DFT results

When half-Heusler zirconium nickel tin (space group F-43m, No. 216) (pair: Sn Zr) is calculated with PET-OMATPES, in a cluster expansion on structures that the potential relaxed and DFT didn't, the anti-site defect concentration at T = 1000 K (MLIP-trained CE) is 0.0 % and the E_ord (MLIP-CE) is 454 meV per atom.
We ran PET-MAD, in a cluster expansion on structures that the potential relaxed and DFT didn't on tetragonal Ac7BaSb5Te2Se (space group P4/mmm, No. 123) (pair: Se Te) and found that its anti-site defect concentration at T = 1000 K (MLIP-trained CE) is 66.7 % and its E_ord (MLIP-CE) is -6 meV per atom.